{"formula": "Co atom dissolved interstitially in amorphous Al2SiO5", "case": "total cell charge 0, mean over cells of the lowest-energy site", "xc": "r²SCAN+rVV10 on r²SCAN geometries", "remark": "not checked against measurements; a learned potential made the glass", "formation energy in the Co-rich limit (bulk Co reference) [eV]": 2.62, "solution energy relative to an isolated Co atom [eV]": -2.28}
{"formula": "Ti2CN", "sg": "I41/amd", "case": "Cd migration by the vacancy mechanism, an ordered alloy, on Ti's site, paired with a vacancy of Ti", "xc": "PBEsol on r²SCAN geometries", "remark": "not checked against measurements; activation energies built on it missed their lab check", "migration barrier in all three dimensions [eV]": 4.31, "highest saddle-point energy for solute jumps, relative to the most stable solute–vacancy pair [eV]": 1.48}
{"formula": "OH-covered a-Ta2O5 with 4.7 OH nm⁻²", "case": "reaction O-Zr(NMe2)3* + H2O → O-Zr(NMe2)2(OH)* + HNMe2 (co-reactant's ligand exchange; following O-H* + Zr(NMe2)4 → O-Zr(NMe2)3* + HNMe2; the grafted Zr is bonded to two O and one OH of the surface), in-plane supercell area 1.27 nm²", "xc": "transition-state theory on HSE06-D3(BJ)//r²SCAN+rVV10", "remark": "r2SCAN+rVV10 missed its lab check on barriers; a higher saddle may lie on the way; one patch of a glass that a learned potential made; the reference surface relaxed to a lower form; the starting fragment isn't quite the equation's", "log k (base 10, s⁻¹) referenced to the adsorbed state, T = 300 °C": 4.8, "log k (base 10, s⁻¹) referenced to the adsorbed state, T = 400 °C": 5.9}
{"formula": "wurtzite ZnO", "case": "P atom occupying an O lattice site", "xc": "hybrid DFT (HSE06)", "remark": "an unsure finite-size correction; the host's gap may be too narrow; not checked against measurements", "(5+/3+) level relative to the valence band maximum [eV]": 1.32, "(5+/3+) level's depth below the conduction band minimum [eV]": 1.23}
{"formula": "cubic Ni", "sg": "#225", "case": "isolated 3 nm thick (111) slab, at 300 K, for charge transport in the [10-1] direction in a slab of 15 atomic planes", "xc": "DFT-PBEsol", "remark": "not checked against measurements", "ballistic Landauer conductance per width [G₀/nm]": 62.1, "ballistic electrical conductance divided by cross-section area [×10¹⁵ S/m²]": 1.61, "conductance per unit cross section relative to bulk in the ballistic limit": 0.843, "σ/σ_bulk (same constant τ)": 0.811, "relative contribution of the majority spin channel to the total ballistic conductance [%]": 32}
{"formula": "encounter complex of NbBr5 and (CH3)3CNH2 in the gas-phase protolysis yielding Nb((CH3)3CNH)Br4 and HBr", "case": "calculated as a singlet", "xc": "ωB97X-D3(BJ)", "distance between the H and Br atoms that become bonded in the reaction [Å]": 2.84, "Mayer bond index of the H-Br bond that the reaction creates": 0.00}
{"formula": "hydroxylated monoclinic HfO2(001), with 7.6 bridging OH per nm²", "case": "surface O atom (bonded to Hf, and to C of the adsorbate; 0.9 Å above the adsorbate-free surface's top heavy atom) beside intact adsorbed CO2, coverage 0.95 per nm²", "xc": "r²SCAN+rVV10", "remark": "a bond of the surface opens", "internuclear distance of the oxygen-hafnium bond [Å]": 2.14, "substrate–adsorbate bond distance d(O–C) [Å]": 1.28}
{"formula": "SiC", "sg": "F-43m", "case": "Mg on Si's site at the perfect screw dislocation, Burgers vector 1/2⟨110⟩, line along ⟨110⟩, core structure: glide set, reconstructed with a double period, one defect per 12.3 Å of line", "xc": "DFT (r2SCAN)", "shortest interatomic distance from Mg in the bulk crystal (charge state -1) [Å]": 2.06, "Löwdin partial charge of Mg in the bulk for the -1 charge state [e]": 1.55, "Hirshfeld magnetic moment of Mg in the bulk in charge state -1 [μ_B]": 0.06}
{"formula": "gas-phase dissociative ionization e⁻ + CoCp(SMe2) → CoCp⁺ + Me2S + 2 e⁻", "xc": "r²SCAN-D4//ωB97X-D3(BJ)", "remark": "not checked against measurements", "thermodynamic energy threshold E_thr at 0 K [eV]": 8.44}
{"formula": "single tungsten adatom on Mo(110) whose surface layer is a quarter Cu", "xc": "r²SCAN+rVV10", "remark": "this method missed its lab check on metal adatoms; the added element's arrangement is assumed", "energy of adsorption from the free atom (negative for stable adsorption) [eV]": -6.344}
{"formula": "one Cl guest atom on free-standing monolayer 1H-MoS2 with a top-and-bottom pair of V_S (closest possible)", "xc": "RPBE-D3(0) on r²SCAN+rVV10 geometries", "remark": "r2SCAN+rVV10 missed the one such barrier measured; bonds of the sheet break open; partly strain, at r2SCAN+rVV10's lattice constant", "Ea for sheet penetration from the landing site [eV]": 3.28, "TS energy for crossing the sheet (free-atom reference) [eV]": 0.01, "energy at the penetration saddle point, ½ Cl2 reference [eV]": 1.31, "ΔETS (permeation, pristine-sheet adatom reference) [eV]": 0.87}
{"formula": "bond-breaking step HCOOH* → HCOO* + hydrogen adatom on rhodium (211) with a preadsorbed CH2CHCH2 density of 2.8 nm⁻²", "case": "slab cell with a surface area of 1.07 nm²", "xc": "harmonic transition-state theory on RPBE//rev-vdW-DF2", "remark": "any barrier to entering the layer is left out", "log₁₀ of the reaction probability per gas-surface collision at 300 °C, without blocking by the layer": -8.3}
{"formula": "beta-Si3N4", "case": "vanadium atom occupying a Si lattice site, defect charge -1, total spin 1, approximate point group Cs", "xc": "r²SCAN on HSE06 geometries", "spin population summed over all N atoms [electrons]": 0.15, "spin population summed over all Si atoms [electrons]": 0.07, "spin population summed over all V atoms [electrons]": 1.78}
{"formula": "dimer-reconstructed Si(100)-(2×1) surface with each dimer atom capped by one Cl", "case": "etch step (*Si)2SnCl2 + Cl(g) → (*Si)SnCl3 + *Si• (Cl• breaking the Sn-Si back bond, from the Sn side; once the site has reacted with 1 Cl2; Sn in place of the reacting Si atom), 1.18 nm² slab cell", "xc": "r²SCAN+rVV10", "remark": "this method missed its lab check on barriers; a structure isn't fully relaxed; includes the strain of a crowded layer; its electronic state is in doubt; semilocal DFT tends to lower or remove radicals' barriers", "activation energy from the adsorbed state [eV]": 0.07, "Ea,rev [eV]": 1.42, "largest cumulative energy rise between any state and a later one on the reaction pathway [eV]": 0.07}
{"formula": "α-cristobalite SiO2(101) with 4.9 single silanols per nm²", "case": "etch step (*NH)SiF3 + HCl(g) → *NH2 + SiClF3(g) (HCl breaking the last Si-N back bond), 1.63 nm² cell", "xc": "r²SCAN+rVV10", "remark": "this method missed its lab check on barriers; a higher saddle may lie on the way; the reference surface relaxed to a lower form; the saddle covers only a later part of the step", "activation energy from the adsorbed state [eV]": 0.24, "ETS (relative to separated reactants) [eV]": -0.21, "maximum energy increase from any state to any later state along the reaction path, counting desorption [eV]": 0.45}
{"formula": "cubic diamond (C)", "case": "Ru on a lattice site, charge -1, spin 1/2, about C3v symmetry, nucleus: C with 4 C at 1.54 to 1.56 Å, 3.1 Å from the atom with the most spin, mean of 3 alike", "xc": "r²SCAN on HSE06 geometries", "Voronoi atomic spin population ρ [electrons]": 0.004}
{"formula": "CH2CHCH2-precovered Ru(0001) (2.9 CH2CHCH2 per nm²) with adsorbed CH3CH2O", "case": "slab cell with a surface area of 1.02 nm²", "xc": "r²SCAN+rVV10//rev-vdW-DF2", "remark": "the same calculation in rev-vdW-DF2 missed its lab check on clean surfaces", "energy of formation from CH4(g), H2O(g) and H2(g) [eV]": 0.94, "shift in adsorption energy vs. the clean surface (positive if weaker) [eV]": 0.22}
{"formula": "H-covered InN(0001)-2×2 with N adatoms", "case": "reaction CH3(g) + H* → CH4(g) (abstraction by a radical) at a surface N adatom, 1.30 nm² cell", "xc": "r²SCAN+rVV10", "remark": "this method missed its lab check on barriers; a higher saddle may lie on the way; an electron probably moves on adsorption; the barrier may be largely the molecule's release from another site; the surface has already gained unpaired spins", "activation energy from the adsorbed state [eV]": 1.15}
{"formula": "Ge4Se3S", "sg": "P-1", "case": "interstitial W, an ordered alloy", "xc": "hybrid DFT (HSE06)", "remark": "a lower state may be missing; a charge may not be stable; this method missed its lab check on levels", "ZPL position for electron capture by a center of charge +1 [eV]": 0.76}
{"formula": "amorphous In-Ga oxide (In:Ga = 1:2)", "case": "O atom (bonded to 2 In and 2 Ga; to 1 In and 2 Ga without the defect; 2.49 Å from the defect) at an O vacancy (charge 0; the missing O was bonded to 3 Ga; nearest metals Ga at 1.4 Å, Ga at 1.6 Å, Ga at 2.3 Å, In at 3.2 Å and In at 3.7 Å)", "xc": "DFT (r2SCAN)", "remark": "such values missed their lab check; a learned potential made the glass; includes a lasting rearrangement of the glass", "¹⁷O QCC (C_Q) [MHz]": 2.88, "EFG tensor asymmetry": 0.73}
{"formula": "substitutional In on an Hf site near the amorphous HfO2/amorphous In3GaZn2O8 interface", "case": "6-coordinated site (all O) in amorphous In3GaZn2O8, 0.0 Å away from interface 1", "xc": "hybrid DFT (HSE06)", "remark": "one site in one model; a metastable level; the glass itself may hold the carrier; involves a charge at which the stack's own anions bond to each other; this method missed its lab check", "Fermi level above the amorphous In3GaZn2O8 VBM at which charge states +1 and 0 have equal formation energy [eV]": 1.60, "trap level (+1/0) below EC of a-In3GaZn2O8 [eV]": 0.67, "Fermi level above the amorphous HfO2 VBM at which charge states +1 and 0 have equal formation energy [eV]": 2.01, "trap level (+1/0) below EC of a-HfO2 [eV]": 3.54}
{"formula": "outward diffusion of B at the Si/Ti-terminated C54-TiSi2(131) surface", "case": "axes a < b < c, 1.4 B atoms/nm², from its most stable site up to 2.15 Å deep to that on the surface", "xc": "BEEF-vdW + harmonic transition-state theory on rescaled rev-vdW-DF2 geometries and vibrations", "remark": "not checked against measurements; the saddle leads to a state with a displaced host atom", "log₁₀[k(200 °C)/s⁻¹]": 4.8, "log₁₀[k(300 °C)/s⁻¹]": 6.2, "log₁₀[k(400 °C)/s⁻¹]": 7.2}
{"formula": "the reaction ZrI4* + AlH2* → AlH2I* + ZrI3* on Al-terminated D023-ZrAl3(110)", "xc": "harmonic transition-state theory on r²SCAN+rVV10//rev-vdW-DF2", "remark": "the same calculation in rev-vdW-DF2 missed its lab check on barriers", "base-10 logarithm of the per-site forward rate constant in s⁻¹ at 200 °C and unit coverages": 2.0, "base-10 logarithm of the per-site forward rate constant in s⁻¹ at 300 °C and unit coverages": 3.9, "base-10 logarithm of the per-site forward rate constant in s⁻¹ at 400 °C and unit coverages": 5.2, "log10 of the reverse rate constant in s⁻¹ at 300 °C, per site at unit coverages": 4.1}
{"formula": "free-standing 2H-WS2 monolayer with F replacing one S atom and a neighbouring S atom missing from the same plane", "xc": "hybrid DFT (HSE06)", "remark": "a lower bound, as the guest's own compounds aren't counted; not checked against measurements", "neutral dopant formation energy in W-rich conditions with F2(g) as the F reference [eV]": 0.23, "neutral dopant formation energy in S-rich conditions with F2(g) as the F reference [eV]": 2.98}
{"formula": "stibnite Sb2S3", "sg": "Pnma", "case": "interstitial H", "xc": "hybrid DFT (HSE06)", "remark": "a lower state may be missing", "most positive stable charge state [e]": 1, "minimum stable charge state [e]": -1}
{"formula": "surface reaction Mo(C6H6)2(NH3)(ads) → Mo(C6H6)2(ads) + NH3(ads) on Mo/N-terminated β-Mo2N(001)", "xc": "harmonic transition-state theory on rev-vdW-DF2", "remark": "this method missed its lab check on barriers; an adsorbate's ring lies on the surface, and has nearly left its metal; no saddle, as the path falls straight to the products", "log10 of the forward rate coefficient in s⁻¹ at 200 °C": -8.9, "log10 of the forward rate coefficient in s⁻¹ at 300 °C": -4.7, "log10 of the forward rate coefficient in s⁻¹ at 400 °C": -1.7}
{"formula": "amorphous In-Ga-Zn-O (In:Ga:Zn = 3:2:1)", "case": "Ga atom (with a share of the trapped electrons; neighbours O at 1.87, 1.93, 1.98 and 2.24 Å; nearest metal In at 2.58 Å; 1.64 Å from the defect) at an O vacancy (charge 0; the missing O was bonded to 1 In, 2 Ga and 1 Zn; nearest metals In at 1.6 Å, Ga at 1.6 Å, Ga at 2.7 Å, Zn at 3.1 Å and Ga at 3.2 Å)", "xc": "DFT (r2SCAN)", "remark": "a learned potential made the glass; the structure isn't a minimum in HSE06", "s-electron gain inside the atomic sphere vs. the same atom with no defect": 0.10}
{"formula": "amorphous In-Ga-Zn-O (In:Ga:Zn = 2:1:3)", "case": "O atom (bonded to 1 In, 1 Ga and 1 Zn; to 1 In, 1 Ga and 2 Zn without the defect; 2.55 Å from the defect) at an O vacancy (charge 0; the missing O was bonded to 2 In, 1 Ga and 1 Zn; nearest metals In at 2.3 Å, In at 2.4 Å, Zn at 2.5 Å, Ga at 3.0 Å and Zn at 3.2 Å)", "xc": "LAK on r²SCAN geometries", "remark": "such values missed their lab check; a learned potential made the glass", "¹⁷O QCC (C_Q) [MHz]": 5.51}
{"formula": "one additional F atom incorporated in an amorphous W64B20N16 matrix", "case": "in one simulation cell, at the energetically most favorable site, 2.08, 2.18 and 2.30 Å from neighboring W atoms", "xc": "DFT (r2SCAN)", "remark": "a most stable site has a host atom moved to another place, and a lower one may have been missed; a learned potential made the glass", "vibration frequency of the softest of the three fluorine modes in a static host [1/cm]": 209, "frozen-host F vibrational frequency ν2 (second of three in ascending order) [1/cm]": 328, "fluorine vibrational wavenumber in the fixed host (highest of three modes) [1/cm]": 471}
{"formula": "hexagonal TaN", "sg": "#189", "case": "He bound to the Ta vacancy, energetically most favorable Ta site", "xc": "DFT (r2SCAN)", "remark": "not checked against measurements", "base-10 logarithm of the number of vacancies per host atom needed to bind half of the helium atoms at 100 °C": -54.6, "base-10 logarithm of the number of vacancies per host atom needed to bind half of the helium atoms at 400 °C": -30.3, "base-10 logarithm of the number of vacancies per host atom needed to bind half of the helium atoms at 800 °C": -19.0}
{"formula": "bare Ir(111)", "case": "band of the C-C stretch of CH3 bonded to C (mixed with the bend of CH bonded to two C and Ru; one mode per cell) at the reacting site after the step Ru(EtCp)2 → C14H17Ru* + H* (Ru(EtCp)2 dissociates at a C-H bond of an ethyl's CH3), 1.0 nm² cell", "xc": "DFT-PBEsol", "remark": "such values missed their lab check in r2SCAN+rVV10; the product may have lower forms", "harmonic wavenumber [1/cm]": 964}
{"formula": "an extra Pd atom in amorphous Ti38B25N37", "case": "relaxed from the largest voids, mean over sites", "xc": "DFT (r2SCAN)", "remark": "not checked against measurements; a learned potential made the glass", "formation energy in the Pd-rich limit (bulk Pd reference) [eV]": 0.76}